Calculated properties

r2SCAN+rVV10 predicts that Sc₅PSe₄ [I4/m, tetragonal] has a magnetic moment of 0.00 μ_B/atom.